At the rev-vdW-DF2//r2SCAN+rVV10 level, tetrakis(ethylmethylamido)hafnium adsorbed on a full inhibitor layer of bis(dimethylamino)dimethylsilane (bound by SiMe2(NMe2)2 + H* → SiC4H12N* + C2H7N; 1.7 per nm²), less one molecule per cell, on amorphous HfO2 with 6.7 OH per nm² (1.19 nm² cell) (remark: not checked against measurements; crowded by its periodic images; one patch of a glass that a learned potential made) shows a molecular adsorption energy (negative if bound) of -1.26 eV.